{"compound": "heavily Sn-doped Si3Ge (P-4m2) with 2.08% substitution on the Ge sublattice (2.5×10²⁰ cm⁻³)", "system": "ordered alloy, periodic array of neutral dopants, at the undoped r2SCAN lattice, no spin-orbit coupling", "method": "DFT-r2SCAN", "remark": "not checked against measurements", "cell volume times rms matrix element of the dopant potential between conduction states separated by 0.38 Å⁻¹ and lying 0.18 eV from the band edge [eV Å³]": 17}
{"compound": "gas-phase dissociative ionization e⁻ + InMe2Br → InMe2 + Br⁺ + 2 e⁻", "method": "CCSD(T)//ωB97X-D3(BJ)", "remark": "not checked against measurements", "thermochemical onset at 0 K [eV]": 15.47}
{"compound": "ordered Hf0.5Zr0.5O2", "space_group": "Pc, monoclinic", "system": "C replacing O, polar orthorhombic phase, Hf and Zr in alternate (001) planes, charge +2, on the O site with 2 Hf at 2.12 to 2.24 Å and 2 Zr at 2.15 to 2.26 Å, atom: O with 1 C at 1.50 Å, 2 Zr at 2.14 to 2.35 Å and 1 Hf at 2.26 Å, 1.5 Å from the defect", "method": "HSE06 ΔSCF on r2SCAN geometries", "remark": "such values missed their lab check", "O 1s core-level shift relative to the same site in the perfect crystal [eV]": 1.98, "O 1s core-level binding energy shift relative to the average over O sites in the perfect crystal [eV]": 1.75}
{"compound": "the gas-phase dissociative ionization e⁻ + BBr3(PMe3) → BBr3⁺ + PMe3 + 2 e⁻", "method": "PBE0-D3(BJ)//ωB97X-D3(BJ)", "remark": "not checked against measurements", "thermochemical onset at 0 K [eV]": 11.88}